Computed values

With ωB97X-D3(BJ), we obtain for gaseous Si(OH)2(OMe)⁺ (singlet, cation of: dihydroxo(methoxo)silicon) a Hirshfeld charge of the silicon atom of 0.89 e, a Hirshfeld partial charge of each hydroxide ligand of 0.02 e and a Hirshfeld charge on the methoxy ligand of 0.07 e.
With ωB97X-D3(BJ), we obtain for gaseous SiH(NHtBu) (name: (tert-butylamido)hydridosilicon) a Hirshfeld charge of the silicon atom of 0.14 e, a Hirshfeld (stockholder) charge of the terminal H directly attached to the central Si of -0.12 e and a Hirshfeld charge on the tert-butylamido ligand of -0.02 e.
With ωB97X-D3(BJ), we obtain for gaseous SiH3(NEt2)⁺ (doublet, cation of: (diethylamino)silane) a Hirshfeld charge of the silicon atom of 0.46 e, a stockholder (Hirshfeld) charge on each H atom attached solely to the central Si of -0.03 e, a net charge on the diethylamido moiety from Hirshfeld population analysis of 0.63 e, a Hirshfeld ρs(Si) of 0.04, a Hirshfeld spin population per terminal H on the central Si of 0.03 and a NEt2 Hirshfeld spin population of 0.92.
Calculations on gaseous SiCpH3⁻ (doublet, anion of: (cyclopentadienyl)silane) with ωB97X-D3(BJ) (remark: the ion is at best metastable) yield a Hirshfeld charge of the silicon atom of 0.05 e, a Hirshfeld charge on the Cp ligand of -0.68 e, a q_min (Hirshfeld, one terminal H on central Si) of -0.15 e, a highest Hirshfeld atomic charge of a terminal hydrogen bound to the central silicon of -0.09 e, a Hirshfeld ρs(Si) of 0.60 and a Hirshfeld spin population of the cyclopentadienyl (Cp) group of 0.28.
Calculations on gaseous SiFI (name: fluoroiodosilylene) with ωB97X-D3(BJ) yield a Hirshfeld charge of the silicon atom of 0.31 e, a Hirshfeld charge of the fluorine atom of -0.20 e and a Hirshfeld charge of the iodine atom of -0.11 e.
Calculations on gaseous Si(NsBu2)⁺ (singlet, cation of: (di-sec-butylamido)silicon) with ωB97X-D3(BJ) yield a Hirshfeld charge of the silicon atom of 0.54 e and a Hirshfeld charge on the di-sec-butylamido ligand of 0.46 e.
With ωB97X-D3(BJ), we obtain for gaseous SiF3(NH3)⁺ (singlet, cation of: amminetrifluorosilicon) a Hirshfeld charge of the silicon atom of 0.78 e, a Hirshfeld (stockholder) charge of each F atom of -0.13 e and a stockholder (Hirshfeld) charge on the ammine group of 0.60 e.
With ωB97X-D3(BJ), we obtain for gaseous Si(OMe)3(OPh)⁺ (doublet, cation of: trimethoxy(phenoxy)silane) a Hirshfeld charge of the silicon atom of 0.60 e, a Hirshfeld charge of the least positive methoxo (OCH₃) ligand of -0.07 e, a highest Hirshfeld charge on a methoxy ligand of -0.06 e, a Hirshfeld charge on the phenoxo ligand of 0.60 e, a Hirshfeld ρs(Si) of 0.01 and a net Hirshfeld spin per methoxy fragment of 0.